Simulation summary

Within N12, a slab cut parallel to the (11-20) plane of PdRh (roughly 10 angstroms thick) is found to have a density of states within about 0.2 eV of the Fermi energy of 1.852 states/eV per atom.
Within r2SCAN+rVV10, CoHfGe2 (space group No. 129) is found to have a density of states within about 0.2 eV of the Fermi energy of 0.427 states/eV per atom.
A slab cut parallel to the (100) plane of NiYb2BaO5 (roughly 7 angstroms thick) was studied in PBEsol+SOC (remark: 4f moments left out), where its density of states within about 0.2 eV of the Fermi energy equals 0.381 states/eV per atom, its highest spin moment of any atom equals 0.947 μ_B and its largest orbital moment magnitude on any atom equals 0.076 μ_B.
Within r2SCAN+D3(BJ), Sc4GaC2Bi (11-20) (space group No. 187) (t_film = 5.0 Å) is found to have a density of states within about 0.2 eV of the Fermi energy of 0.292 states/eV per atom.